Computed values

At the r2SCAN level, an O atom (bonded to 1 In, 1 Ga and 2 Zn; 3.50 Å from the defect) at an O vacancy holding two H (charge +2; as one H on metal and a hydroxyl; the missing O was bonded to 2 In, 1 Ga and 1 Zn; nearest metals Ga at 2.0 Å, In at 2.2 Å, Zn at 2.5 Å, In at 2.5 Å and Zn at 3.2 Å) in InGaZnO4 with an amorphous structure (remark: such values missed their lab check; a learned potential made the glass) shows a nuclear quadrupole coupling constant C_Q of ¹⁷O of 1.47 MHz and a η (EFG) of 0.81. According to r2SCAN, an O atom (bonded to 1 In and 2 Ga; 3.97 Å from the defect) at interstitial H (charge -1; as H on metal; nearest metals Zn at 1.7 Å, Ga at 1.7 Å, Ga at 3.1 Å, Ga at 3.4 Å and Zn at 3.5 Å) in amorphous In-Ga-Zn-O (In:Ga:Zn = 2:2:1) (remark: such values missed their lab check; a learned potential made the glass; usually not the lowest form at this charge) has a nuclear quadrupole coupling constant C_Q of ¹⁷O of 5.53 MHz and a η (EFG) of 0.49. According to HSE06 on r2SCAN geometries, an O atom (bonded to 3 Ga; 3.94 Å from the defect) at an O vacancy holding two H (charge +2; as one H on metal and a hydroxyl; the missing O was bonded to 1 Ga and 3 Zn; nearest metals Ga at 1.7 Å, Zn at 2.1 Å, Zn at 2.2 Å, Zn at 2.7 Å and Ga at 3.0 Å) in amorphous In-Ga-Zn-O (In:Ga:Zn = 1:3:2) (remark: such values missed their lab check; a learned potential made the glass; includes a lasting rearrangement of the glass) has a nuclear quadrupole coupling constant C_Q of ¹⁷O of 3.93 MHz. According to LAK on r2SCAN geometries, an O atom (bonded to 3 Ga; 3.96 Å from the defect) at interstitial H (charge -1; as a hydroxyl; nearest metals Ga at 2.5 Å, Ga at 2.5 Å, Ga at 2.7 Å, Ga at 3.0 Å and Ga at 3.1 Å) in amorphous In-Ga oxide (In:Ga = 1:5) (remark: such values missed their lab check; a learned potential made the glass; metals trap two of the electrons, and in HSE06 such forms are almost never as stable as charge +1; includes a lasting rearrangement of the glass) has a nuclear quadrupole coupling constant C_Q of ¹⁷O of 6.20 MHz. According to r2SCAN, an O atom (bonded to 1 Ga and 2 Zn; 3.34 Å from the defect) at an O vacancy holding two H (charge +2; as one H on metal and a hydroxyl; the missing O was bonded to 2 In and 2 Zn; nearest metals Zn at 1.8 Å, In at 2.1 Å, In at 2.4 Å, Zn at 3.0 Å and Ga at 3.4 Å) in amorphous In-Ga-Zn oxide (In:Ga:Zn = 1:1:2) (remark: such values missed their lab check; a learned potential made the glass) has a nuclear quadrupole coupling constant C_Q of ¹⁷O of 4.01 MHz and a η (EFG) of 0.50. According to r2SCAN, an O atom (bonded to 1 In and 3 Zn; 3.38 Å from the defect) at an O vacancy (charge +2; the missing O was bonded to 1 In and 3 Zn; nearest metals Zn at 2.0 Å, Zn at 2.2 Å, Zn at 2.5 Å, In at 2.6 Å and Zn at 3.4 Å) in amorphous In-Zn oxide (In:Zn = 1:1) (remark: such values missed their lab check; a learned potential made the glass) has a nuclear quadrupole coupling constant C_Q of ¹⁷O of 2.45 MHz and a η (EFG) of 0.87. According to HSE06 on r2SCAN geometries, an O atom (bonded to 3 In and 1 Zn; 2.99 Å from the defect) at interstitial H (charge +1; as a hydroxyl; nearest metals Zn at 2.3 Å, Zn at 2.6 Å, In at 2.6 Å, In at 2.6 Å and Ga at 2.8 Å) in amorphous In-Ga-Zn-O (In:Ga:Zn = 5:1:3) (remark: such values missed their lab check; a learned potential made the glass; the sign means little, as η is near 1) has a nuclear quadrupole coupling constant C_Q of ¹⁷O of 1.74 MHz. At the HSE06 on r2SCAN geometries level, an O atom (bonded to 3 Ga; 2.86 Å from the defect) at an O vacancy holding one H (charge +1; as H on metal; the missing O was bonded to 3 Ga; nearest metals Ga at 1.7 Å, Ga at 2.0 Å, Ga at 2.7 Å, Zn at 3.2 Å and Zn at 3.2 Å) in a-Ga-Zn-O (cation ratio Ga:Zn = 1:1) (remark: such values missed their lab check; a learned potential made the glass) shows a nuclear quadrupole coupling constant C_Q of ¹⁷O of 3.98 MHz.